Calculated properties

At the r2SCAN+rVV10 level, the SiO2/Si (001) interface, slab 1 of 3 (remark: an idealized interface; not checked against measurements) shows an inverse interfacial capacitance density at fixed ionic positions of 5.8 m²/F and an interface contribution to EOT (frozen ions) of 2.0 Å.